Computed values

Formula	Symmetry	Theory	Remark	Formation energy [eV/atom]	observed
PtCuIrNb	Pmmm	DFT (r2SCAN)	-	-0.37	-
AuKCsAs	Ama2	DFT (r2SCAN)	-	-0.60	-
C<sub>4</sub>Nb<sub>5</sub>Mo<sub>3</sub>	Cm	DFT (r2SCAN)	-	-0.45	-
Al<sub>5</sub>Ga<sub>3</sub>Sb<sub>8</sub>	R3m	DFT (r2SCAN)	-	-0.25	-
IrCoTa<sub>10</sub>	C2/m	hybrid DFT (HSE06)	-	-0.20	-
Zn<sub>3</sub>Ag<sub>2</sub>Sc	P6/mmm	DFT (PBEsol)	-	-0.21	-
Ni<sub>2</sub>Ge	P-62m	hybrid DFT (HSE06)	doubtful: it includes the strain energy of another functional's geometry	-0.35	Ni2Ge (Pnma): formation enthalpy = -26.3 kcal/mol (298 K)
Al<sub>2</sub>In<sub>4</sub>NP<sub>5</sub>	Pm	MS-B86bl	-	-0.23	-